Computed values

Formula	Space group	System	Method	Remark	Result	lab value
monoclinic Ga$_{4}$Al$_{3}$InAs$_{6}$Sb$_{2}$	No. 8	-	r2SCAN	-	effective mass of electrons 0.08 m_e	-
rhombohedral Hf$_{2}$Ta$_{5}$C$_{7}$	No. 166	-	HISS	-	electronic DOS in a window of about ±0.4 eV centered on the Fermi energy 0.208 states/eV per atom	-
zinc-blende GaAs	F-43m	Mo substituting for Ga, 1 in 16	HSE06	doubtful: it includes the strain energy of another functional's geometry	substitution energy E$_{sub}$ 3.09 eV	-
Zr$_{3}$AlC$_{2}$ MAX phase	-	Mn substituting for Zr (6-fold site), 1 in 18	r2SCAN	-	cell parameter a 3.319 Å; c lattice constant 19.74 Å; average distance from the impurity site to the 6 nearest atoms 2.333 Å; relative variation of the volume per atom -1.915 %	-
Co3RuCu2Al6	I4mm	-	PET-OMat-S (machine-learned potential)	-	Hill-averaged shear modulus G$_{H}$ 76.22 GPa; Hill Young's modulus E$_{H}$ 195.9 GPa; ω$_{max}$(Γ) of the simulation cell 371.3 cm^-1; E$_{mix}$ (ref. Ru$_{2}$CuAl$_{3}$ and Co$_{2}$CuAl$_{3}$, both P4/mmm) 7.423 meV atom⁻¹; Poisson's ratio (Voigt–Reuss–Hill average) 0.285; longitudinal acoustic velocity (polycrystalline average) 6.366 km s⁻¹	-
orthorhombic Ag$_{2}$SnTe$_{3}$	No. 43	-	HSE06	-	calculated VBM–CBM gap 0.21 eV	Ag2SnTe3 (phase not stated): band gap = 0.08 eV (electrical)
monoclinic HfVO$_{4}$	No. 12	-	r2SCAN	-	cell parameter a 12.70 Å; b lattice parameter 3.855 Å; c lattice constant 6.657 Å	-
CuNi2GeO6	R3	-	AM05	-	net spin moment 0.17 Bohr magnetons per atom	-
monoclinic Zr$_{2}$CoGe	No. 11	(001) face, 13.7 Å film	vdW-DF-cx	-	electronic DOS in a window of about ±0.2 eV centered on the Fermi energy 0.910 states/eV per atom	-
trigonal LaRhSn	No. 157	Ga substituting for Sn, 1 in 9	HSE06	-	substitution energy E$_{sub}$ 0.40 eV	-
triclinic ReMo4S5Se5	P1	substitutional As on the Se site (As_Se) (site 4 of 5), 1 in every 10 substituted	HISS	doubtful: the cells may differ in a second way, such as a distortion that only some of them made, so their differences needn't come from the stated change	total magnetic moment per cell 1 μB; maximum local spin moment 0.484 μB	-
Ba3Sc2O7	I4/mmm	neutral O vacancy (site 3 of 3), 24-atom cell	PBEsol	-	electronic DOS in a window of about ±0.4 eV centered on the Fermi energy 0.702 states/eV per atom	-
orthorhombic Mo$_{5}$B$_{2}$P	No. 69	Se substituting for P, 1 in 4	vdW-DF3-opt1	doubtful: it includes the strain energy of another functional's geometry	substitution energy E$_{sub}$ 2.20 eV	-
rhombohedral Pt$_{3}$Ni	No. 166	-	r2SCAN	-	net spin moment 0.43 Bohr magnetons per atom	-
tetragonal ZrV$_{2}$B$_{2}$	No. 139	-	PBEsol	-	electronic DOS in a window of about ±0.2 eV centered on the Fermi energy 0.504 states/eV per atom; Hill-averaged shear modulus G$_{H}$ 128.1 GPa; Hill Young's modulus E$_{H}$ 322.5 GPa; C11 320.6 GPa; C12 233.4 GPa; C13 98.97 GPa	-
monoclinic Cd$_{2}$Hg$_{2}$S$_{3}$Se	No. 6	-	r2SCAN	-	cell parameter a 5.966 Å; b lattice parameter 4.219 Å; c lattice constant 8.430 Å	-